Calculated properties

Task: estimate the the RPA on formation and cohesion (on r2SCAN's orbitals) result for VO in Pmmn (remark: from bcc V and O2 molecules).
Answer: formation energy by the RPA -1.99 eV per atom
In experiments on VO (face-centred cubic, Fm-3m), the formation enthalpy is -431.8 kJ/mol (298 K).